Computed values

Task: estimate the r²SCAN shifted to the HSE06 gap result for PbB2S4 (Cccm).
Answer: direct absorption edge (α = 1 μm⁻¹) 3.39 eV, calculated absorption onset relative to the band gap 0.58 eV, direct absorption edge (α = 10 μm⁻¹) 3.53 eV, direct optical absorption coefficient α at λ = 589 nm 0.00 per μm and ideal solar cell efficiency for a 0.5 μm thick absorber with direct absorption only 1.8 %

Task: estimate the r²SCAN shifted to the HSE06 gap result for Y3LiGeS7 (P6_3, no. 173).
Answer: direct absorption edge (α = 1 μm⁻¹) 3.40 eV, calculated absorption onset relative to the band gap 0.28 eV, direct absorption edge (α = 10 μm⁻¹) 3.82 eV, direct optical absorption coefficient α at λ = 589 nm 0.00 per μm and ideal solar cell efficiency for a 0.5 μm thick absorber with direct absorption only 1.7 %

Q: What does r²SCAN+rVV10 shifted to the HSE06 gap give for C8H17B10NO (P2_1, no. 4)?
A: The direct absorption edge (α = 1 μm⁻¹) is 5.50 eV, the calculated absorption onset relative to the band gap is 0.13 eV, the direct absorption edge (α = 10 μm⁻¹) is 5.82 eV, the direct optical absorption coefficient α at λ = 589 nm is 0.00 per μm and the ideal solar cell efficiency for a 0.5 μm thick absorber with direct absorption only is 0.0 %.

Task: estimate the r²SCAN shifted to the HSE06 gap result for BaTeF6 (C2/m, no. 12).
Answer: direct absorption edge (α = 1 μm⁻¹) 5.65 eV, calculated absorption onset relative to the band gap 0.00 eV, direct absorption edge (α = 10 μm⁻¹) 5.74 eV, direct optical absorption coefficient α at λ = 589 nm 0.00 per μm and ideal solar cell efficiency for a 0.5 μm thick absorber with direct absorption only 0.0 %

Task: estimate the r²SCAN+rVV10 shifted to the HSE06 gap result for C3H6IN3S2 (C2/c, no. 15).
Answer: direct absorption edge (α = 1 μm⁻¹) 3.53 eV, calculated absorption onset relative to the band gap 0.08 eV, direct absorption edge (α = 10 μm⁻¹) 3.76 eV, direct optical absorption coefficient α at λ = 589 nm 0.00 per μm and ideal solar cell efficiency for a 0.5 μm thick absorber with direct absorption only 1.2 %

Q: What does r²SCAN+rVV10 shifted to the HSE06 gap give for C22H38O6 (P1, no. 1)?
A: The direct absorption edge (α = 1 μm⁻¹) is 5.97 eV, the calculated absorption onset relative to the band gap is 0.70 eV, the direct absorption edge (α = 10 μm⁻¹) is 6.26 eV, the direct optical absorption coefficient α at λ = 589 nm is 0.00 per μm and the ideal solar cell efficiency for a 0.5 μm thick absorber with direct absorption only is 0.0 %.

Task: estimate the r²SCAN+U shifted to the HSE06 gap result for Cr10Ni3O18 (P-3, no. 147).
Answer: direct absorption edge (α = 1 μm⁻¹) 4.27 eV, calculated absorption onset relative to the band gap 0.30 eV, direct absorption edge (α = 10 μm⁻¹) 4.59 eV, direct optical absorption coefficient α at λ = 589 nm 0.00 per μm and ideal solar cell efficiency for a 0.5 μm thick absorber with direct absorption only 0.0 %

Task: estimate the r²SCAN shifted to the HSE06 gap result for NpSrKO4 (I4mm, no. 107).
Answer: direct absorption edge (α = 1 μm⁻¹) 3.28 eV, calculated absorption onset relative to the band gap 0.64 eV, direct absorption edge (α = 10 μm⁻¹) 5.78 eV, direct optical absorption coefficient α at λ = 589 nm 0.00 per μm and ideal solar cell efficiency for a 0.5 μm thick absorber with direct absorption only 1.8 %

Task: estimate the r²SCAN+rVV10 shifted to the HSE06 gap result for C4H7LiO6 (P2_1/c, no. 14).
Answer: direct absorption edge (α = 1 μm⁻¹) 4.61 eV, calculated absorption onset relative to the band gap 0.10 eV, direct absorption edge (α = 10 μm⁻¹) 4.74 eV, direct optical absorption coefficient α at λ = 589 nm 0.00 per μm and ideal solar cell efficiency for a 0.5 μm thick absorber with direct absorption only 0.0 %

Q: What does r²SCAN+rVV10 shifted to the HSE06 gap give for C8H8BrN3O2S (P-1, no. 2)?
A: The direct absorption edge (α = 1 μm⁻¹) is 3.88 eV, the calculated absorption onset relative to the band gap is 0.03 eV, the direct absorption edge (α = 10 μm⁻¹) is 3.96 eV, the direct optical absorption coefficient α at λ = 589 nm is 0.00 per μm and the ideal solar cell efficiency for a 0.5 μm thick absorber with direct absorption only is 0.1 %.

Q: What does r²SCAN+U shifted to the HSE06 gap give for Ni3TiSn2P6O24 (R3, no. 146)?
A: The direct absorption edge (α = 1 μm⁻¹) is 3.86 eV, the calculated absorption onset relative to the band gap is 0.33 eV, the direct absorption edge (α = 10 μm⁻¹) is 4.35 eV, the direct optical absorption coefficient α at λ = 589 nm is 0.00 per μm and the ideal solar cell efficiency for a 0.5 μm thick absorber with direct absorption only is 0.4 %.

Q: What does r²SCAN+rVV10 shifted to the HSE06 gap give for Hg3Nb2(SO4)F10 (Fdd2)?
A: The direct absorption edge (α = 1 μm⁻¹) is 3.29 eV, the calculated absorption onset relative to the band gap is 0.02 eV, the direct absorption edge (α = 10 μm⁻¹) is 3.34 eV, the direct optical absorption coefficient α at λ = 589 nm is 0.00 per μm and the ideal solar cell efficiency for a 0.5 μm thick absorber with direct absorption only is 2.3 %.

Q: What does r²SCAN+rVV10 shifted to the HSE06 gap give for Rb2Na2GeS4 (C2/c)?
A: The direct absorption edge (α = 1 μm⁻¹) is 3.87 eV, the calculated absorption onset relative to the band gap is 0.34 eV, the direct absorption edge (α = 10 μm⁻¹) is 4.28 eV, the direct optical absorption coefficient α at λ = 589 nm is 0.00 per μm and the ideal solar cell efficiency for a 0.5 μm thick absorber with direct absorption only is 0.3 %.

Q: What does r²SCAN+U shifted to the HSE06 gap give for NiZnTl2F6 (P4/mmm, no. 123)?
A: The direct absorption edge (α = 1 μm⁻¹) is 4.72 eV, the calculated absorption onset relative to the band gap is 0.22 eV, the direct absorption edge (α = 10 μm⁻¹) is 5.80 eV, the direct optical absorption coefficient α at λ = 589 nm is 0.00 per μm and the ideal solar cell efficiency for a 0.5 μm thick absorber with direct absorption only is 0.0 %.

Task: estimate the r²SCAN+U shifted to the HSE06 gap result for AlFeLa2O6 (R-3, no. 148).
Answer: direct absorption edge (α = 1 μm⁻¹) 3.96 eV, calculated absorption onset relative to the band gap 0.23 eV, direct absorption edge (α = 10 μm⁻¹) 4.49 eV, direct optical absorption coefficient α at λ = 589 nm 0.00 per μm and ideal solar cell efficiency for a 0.5 μm thick absorber with direct absorption only 0.1 %

Q: What does r²SCAN shifted to the HSE06 gap give for SrSi2B2O8 (Pnma, no. 62)?
A: The direct absorption edge (α = 1 μm⁻¹) is 8.51 eV, the calculated absorption onset relative to the band gap is 1.06 eV, the direct absorption edge (α = 10 μm⁻¹) is 8.93 eV, the direct optical absorption coefficient α at λ = 589 nm is 0.00 per μm and the ideal solar cell efficiency for a 0.5 μm thick absorber with direct absorption only is 0.0 %.

Q: What does r²SCAN+rVV10 shifted to the HSE06 gap give for AlIn2LaS6 (C2/c, no. 15)?
A: The direct absorption edge (α = 1 μm⁻¹) is 3.08 eV, the calculated absorption onset relative to the band gap is 0.06 eV, the direct absorption edge (α = 10 μm⁻¹) is 3.48 eV, the direct optical absorption coefficient α at λ = 589 nm is 0.00 per μm and the ideal solar cell efficiency for a 0.5 μm thick absorber with direct absorption only is 3.8 %.

Q: What does r²SCAN shifted to the HSE06 gap give for K3Na(SeO3)2 (P-3m1)?
A: The direct absorption edge (α = 1 μm⁻¹) is 5.75 eV, the calculated absorption onset relative to the band gap is 0.20 eV, the direct absorption edge (α = 10 μm⁻¹) is 5.85 eV, the direct optical absorption coefficient α at λ = 589 nm is 0.00 per μm and the ideal solar cell efficiency for a 0.5 μm thick absorber with direct absorption only is 0.0 %.

Q: What does r²SCAN+rVV10 shifted to the HSE06 gap give for C14H12Br2HgN2O4 (C2/c, no. 15)?
A: The direct absorption edge (α = 1 μm⁻¹) is 4.45 eV, the calculated absorption onset relative to the band gap is 0.10 eV, the direct absorption edge (α = 10 μm⁻¹) is 4.62 eV, the direct optical absorption coefficient α at λ = 589 nm is 0.00 per μm and the ideal solar cell efficiency for a 0.5 μm thick absorber with direct absorption only is 0.0 %.

Task: estimate the r²SCAN+rVV10 shifted to the HSE06 gap result for CdCaBaCl6 (P-31c, no. 163).
Answer: direct absorption edge (α = 1 μm⁻¹) 6.05 eV, calculated absorption onset relative to the band gap 0.13 eV, direct absorption edge (α = 10 μm⁻¹) 6.33 eV, direct optical absorption coefficient α at λ = 589 nm 0.00 per μm and ideal solar cell efficiency for a 0.5 μm thick absorber with direct absorption only 0.0 %

Task: estimate the r²SCAN+rVV10 shifted to the HSE06 gap result for K2AtCl (R-3m).
Answer: direct absorption edge (α = 1 μm⁻¹) 4.04 eV, calculated absorption onset relative to the band gap 0.05 eV, direct absorption edge (α = 10 μm⁻¹) 5.67 eV, direct optical absorption coefficient α at λ = 589 nm 0.00 per μm and ideal solar cell efficiency for a 0.5 μm thick absorber with direct absorption only 0.0 %

Task: estimate the r²SCAN shifted to the HSE06 gap result for SrBeGeO4 (I-4).
Answer: direct absorption edge (α = 1 μm⁻¹) 6.30 eV, calculated absorption onset relative to the band gap 0.11 eV, direct absorption edge (α = 10 μm⁻¹) 7.01 eV, direct optical absorption coefficient α at λ = 589 nm 0.00 per μm and ideal solar cell efficiency for a 0.5 μm thick absorber with direct absorption only 0.0 %

Q: What does r²SCAN+rVV10 shifted to the HSE06 gap give for KTlNpCl6 (P-31c)?
A: The direct absorption edge (α = 1 μm⁻¹) is 3.24 eV, the calculated absorption onset relative to the band gap is 0.11 eV, the direct absorption edge (α = 10 μm⁻¹) is 4.14 eV, the direct optical absorption coefficient α at λ = 589 nm is 0.00 per μm and the ideal solar cell efficiency for a 0.5 μm thick absorber with direct absorption only is 1.4 %.

Task: estimate the r²SCAN+rVV10 shifted to the HSE06 gap result for C8H23Cl2N3V (Cc, no. 9).
Answer: direct absorption edge (α = 1 μm⁻¹) 5.92 eV, calculated absorption onset relative to the band gap 1.67 eV, direct absorption edge (α = 10 μm⁻¹) 5.99 eV, direct optical absorption coefficient α at λ = 589 nm 0.00 per μm and ideal solar cell efficiency for a 0.5 μm thick absorber with direct absorption only 0.0 %